FeB-type lanthanum monosilicide (space group Pnma), neutral La vacancy defect (Vac(La)), cell size N_atoms = 32
functional: DFT-PBEsol
D(E) averaged from about 0.4 eV below to about 0.4 eV above E_F: 0.792 states/eV per atom

baddeleyite-type hafnium oxide
functional: HSE03
calculated bandgap energy: 5.29 eV
measured: band gap 5.7 eV (monoclinic)

hexagonal Sc₃YB₈ (space group P6/mmm), C incorporated on the B sublattice (C(B)) (site 1 of 2), 1 of 16 replaced
functional: DFT-r2SCAN
ΔE_sub: 0.54 eV

W2MoSi6 (space group C222), (001) surface, 19.9 Å film
functional: DFT-PBE
surface energy: 1.96 J m⁻²

quaternary Heusler CoFeMnSi, neutral Co-on-Si antisite defect (Co(Si)), pure-element reservoirs, 32-atom supercell
functional: DFT-PBEsol
remark: doubtful: it includes the strain energy of another functional's geometry
E_f: 2.01 eV

TaWSe4, V substituting for Ta in a sheet, 1 in 6
functional: DFT-r2SCAN
D(E) averaged from about 0.4 eV below to about 0.4 eV above E_F: 0.340 states/eV per atom
net magnetic moment of the simulation cell (spin only): 0.028 μB
maximum atom-resolved spin moment: 1.109 μB

tetragonal TlCu₂Se₂ (100) surface (space group I4/mmm), thickness t = 7.6 Å
functional: WC
remark: doubtful: it includes the strain energy of another functional's geometry
surface energy: 0.44 J m⁻²

orthorhombic Ti₂TaHfGe₄Si₄ (space group C222)
functional: DFT-PBE
remark: doubtful: it includes the strain energy of another functional's geometry
E_f: -0.41 eV per atom